{"formula": "wurtzite AlN", "sg": "P63mc", "case": "scandium on the aluminum site next to boron on the aluminum site, ground-state configuration in each charge state", "xc": "DD-r²SCAN", "remark": "not checked against measurements", "P_min (q = -1, E_F at VBM), lowest principal value of the elastic dipole tensor P_ij (P > 0 for expansion) [eV]": -12.2, "P_2 (principal elastic dipole components ordered P_1 ≤ P_2 ≤ P_3, positive = expansive), q = -1, E_F = E_VBM [eV]": 2.6, "largest elastic dipole eigenvalue at charge -1, Fermi energy at the valence-band maximum (positive if the lattice expands) [eV]": 7.1}
{"formula": "monoclinic HfO2", "sg": "P21/c", "case": "hydrogen in an interstitial position next to calcium on the hafnium site, ground-state configuration in each charge state", "xc": "HSE", "remark": "the pair may not be bound; not checked against measurements", "P_min (q = -3, E_F at VBM), lowest principal value of the elastic dipole tensor P_ij (P > 0 for expansion) [eV]": 8.2, "P_2 (principal elastic dipole components ordered P_1 ≤ P_2 ≤ P_3, positive = expansive), q = -3, E_F = E_VBM [eV]": 13.3, "largest elastic dipole eigenvalue at charge -3, Fermi energy at the valence-band maximum (positive if the lattice expands) [eV]": 24.4}
{"formula": "B4 ZnO", "case": "sulfur on the oxygen site next to sodium on the zinc site, ground-state configuration in each charge state", "xc": "r²SCAN", "remark": "the pair may not be bound; not checked against measurements", "P_min (q = -1, E_F at VBM), lowest principal value of the elastic dipole tensor P_ij (P > 0 for expansion) [eV]": 12.0, "P_2 (principal elastic dipole components ordered P_1 ≤ P_2 ≤ P_3, positive = expansive), q = -1, E_F = E_VBM [eV]": 14.3, "largest elastic dipole eigenvalue at charge -1, Fermi energy at the valence-band maximum (positive if the lattice expands) [eV]": 14.3}
{"formula": "α-quartz SiO2", "sg": "P3221", "case": "Mg on Si's site next to interstitial Na, in its lowest form at each charge", "xc": "r²SCAN", "remark": "not checked against measurements", "P_min (q = -1, E_F at VBM), lowest principal value of the elastic dipole tensor P_ij (P > 0 for expansion) [eV]": 3.4, "P_2 (principal elastic dipole components ordered P_1 ≤ P_2 ≤ P_3, positive = expansive), q = -1, E_F = E_VBM [eV]": 5.2, "largest elastic dipole eigenvalue at charge -1, Fermi energy at the valence-band maximum (positive if the lattice expands) [eV]": 14.0}
{"formula": "α-Al2O3", "sg": "R-3c", "case": "Si on Al's site next to Y on Al's site, in its lowest form at each charge", "xc": "HSE", "remark": "not checked against measurements", "P_min (q = -1, E_F at VBM), lowest principal value of the elastic dipole tensor P_ij (P > 0 for expansion) [eV]": 29.2, "P_2 (principal elastic dipole components ordered P_1 ≤ P_2 ≤ P_3, positive = expansive), q = -1, E_F = E_VBM [eV]": 42.9, "largest elastic dipole eigenvalue at charge -1, Fermi energy at the valence-band maximum (positive if the lattice expands) [eV]": 42.9}
{"formula": "diamond cubic Si", "sg": "Fd-3m", "case": "selenium at a substitutional site next to gold at a substitutional site, ground-state configuration in each charge state", "xc": "DD-r²SCAN", "lowest eigenvalue of the elastic dipole tensor in charge state 0 (positive for lattice expansion) [eV]": -0.3, "intermediate eigenvalue of the elastic dipole tensor in charge state 0 (positive for lattice expansion) [eV]": 7.2, "maximum eigenvalue of the elastic dipole tensor P_ij for q = 0 (positive = expansive) [eV]": 8.5}
{"formula": "4H-SiC", "case": "phosphorus on the silicon site next to magnesium on the silicon site, ground-state configuration in each charge state", "xc": "r²SCAN", "remark": "not checked against measurements", "lowest eigenvalue of the elastic dipole tensor in charge state 0 (positive for lattice expansion) [eV]": 2.3, "intermediate eigenvalue of the elastic dipole tensor in charge state 0 (positive for lattice expansion) [eV]": 7.0, "maximum eigenvalue of the elastic dipole tensor P_ij for q = 0 (positive = expansive) [eV]": 10.8}
{"formula": "monoclinic ZrO2", "case": "silicon on the zirconium site next to carbon on the oxygen site, ground-state configuration in each charge state", "xc": "HSE", "remark": "not checked against measurements", "P_min (q = +2, E_F at VBM), lowest principal value of the elastic dipole tensor P_ij (P > 0 for expansion) [eV]": -8.5, "P_2 (principal elastic dipole components ordered P_1 ≤ P_2 ≤ P_3, positive = expansive), q = +2, E_F = E_VBM [eV]": -3.0, "largest elastic dipole eigenvalue at charge +2, Fermi energy at the valence-band maximum (positive if the lattice expands) [eV]": 3.9}
{"formula": "HfZrO4", "sg": "Pc", "case": "Mg on Hf's site next to Y on Zr's site, an ordered alloy, in its lowest form at each charge", "xc": "DD-r²SCAN", "remark": "not checked against measurements", "P_min (q = -1, E_F at VBM), lowest principal value of the elastic dipole tensor P_ij (P > 0 for expansion) [eV]": 1.7, "P_2 (principal elastic dipole components ordered P_1 ≤ P_2 ≤ P_3, positive = expansive), q = -1, E_F = E_VBM [eV]": 9.7, "largest elastic dipole eigenvalue at charge -1, Fermi energy at the valence-band maximum (positive if the lattice expands) [eV]": 19.3}
{"formula": "ZrSiO4", "sg": "I41/amd", "case": "indium in an interstitial position, at the global minimum of its migration energy profile", "xc": "GGA-PBEsol", "remark": "not checked against measurements", "P_min (q = +1, E_F at VBM), lowest principal value of the elastic dipole tensor P_ij (P > 0 for expansion) [eV]": 13.2, "P_2 (principal elastic dipole components ordered P_1 ≤ P_2 ≤ P_3, positive = expansive), q = +1, E_F = E_VBM [eV]": 21.5, "largest elastic dipole eigenvalue at charge +1, Fermi energy at the valence-band maximum (positive if the lattice expands) [eV]": 33.3}
{"formula": "wurtzite GaN", "sg": "P63mc", "case": "Cd on Ga's site next to P on N's site, in its lowest form at each charge", "xc": "HSE", "remark": "the pair may not be bound; not checked against measurements", "P_min (q = -1, E_F at VBM), lowest principal value of the elastic dipole tensor P_ij (P > 0 for expansion) [eV]": 26.6, "P_2 (principal elastic dipole components ordered P_1 ≤ P_2 ≤ P_3, positive = expansive), q = -1, E_F = E_VBM [eV]": 28.3, "largest elastic dipole eigenvalue at charge -1, Fermi energy at the valence-band maximum (positive if the lattice expands) [eV]": 28.3}
{"formula": "cubic Y2O3", "case": "oxygen vacancy next to hafnium on the yttrium site, ground-state configuration in each charge state", "xc": "HSEsol", "remark": "not checked against measurements", "P_min (q = -1, E_F at VBM), lowest principal value of the elastic dipole tensor P_ij (P > 0 for expansion) [eV]": -3.8, "P_2 (principal elastic dipole components ordered P_1 ≤ P_2 ≤ P_3, positive = expansive), q = -1, E_F = E_VBM [eV]": 0.5, "largest elastic dipole eigenvalue at charge -1, Fermi energy at the valence-band maximum (positive if the lattice expands) [eV]": 2.4}
{"formula": "bixbyite In2O3", "case": "oxygen vacancy next to gallium on the indium site, ground-state configuration in each charge state", "xc": "DD-r²SCAN", "remark": "not checked against measurements", "P_min (q = +2, E_F at VBM), lowest principal value of the elastic dipole tensor P_ij (P > 0 for expansion) [eV]": -8.4, "P_2 (principal elastic dipole components ordered P_1 ≤ P_2 ≤ P_3, positive = expansive), q = +2, E_F = E_VBM [eV]": -5.0, "largest elastic dipole eigenvalue at charge +2, Fermi energy at the valence-band maximum (positive if the lattice expands) [eV]": -3.8}
{"formula": "hafnon (HfSiO4)", "case": "nitrogen on the oxygen site next to fluorine on the oxygen site, ground-state configuration in each charge state", "xc": "HSE", "remark": "not checked against measurements", "lowest eigenvalue of the elastic dipole tensor in charge state 0 (positive for lattice expansion) [eV]": 1.5, "intermediate eigenvalue of the elastic dipole tensor in charge state 0 (positive for lattice expansion) [eV]": 2.9, "maximum eigenvalue of the elastic dipole tensor P_ij for q = 0 (positive = expansive) [eV]": 9.6}
{"formula": "BN", "sg": "F-43m", "case": "S on N's site next to a vacancy of B, in its lowest form at each charge", "xc": "DD-r²SCAN", "remark": "not checked against measurements", "P_min (q = -2, E_F at VBM), lowest principal value of the elastic dipole tensor P_ij (P > 0 for expansion) [eV]": 12.2, "P_2 (principal elastic dipole components ordered P_1 ≤ P_2 ≤ P_3, positive = expansive), q = -2, E_F = E_VBM [eV]": 29.0, "largest elastic dipole eigenvalue at charge -2, Fermi energy at the valence-band maximum (positive if the lattice expands) [eV]": 29.0}
{"formula": "CuAu-type InGaAs2", "case": "zinc on the gallium site next to silicon on the gallium site, atomically ordered alloy, global-minimum geometry for each charge state q", "xc": "HSE", "remark": "not checked against measurements", "lowest eigenvalue of the elastic dipole tensor in charge state 0 (positive for lattice expansion) [eV]": -2.1, "intermediate eigenvalue of the elastic dipole tensor in charge state 0 (positive for lattice expansion) [eV]": -1.8, "maximum eigenvalue of the elastic dipole tensor P_ij for q = 0 (positive = expansive) [eV]": -1.6}